Compound  Symmetry  System  Theory  Result
As2In3N  No. 44  +1% equibiaxial strain in (001)  DFT-PBEsol  unit cell dimension a 4.060 Å; b 12.35 Å; cell parameter along the c axis 5.576 Å; density ρ 6.040 g/cm^3; nearest-neighbor distance averaged over all atoms 2.330 Å; minimum first-shell distance around As 2.603 Å
Al3B5Sb8  No. 156  -  r²SCAN+D3(BJ)  V/N 21.0 Å³/atom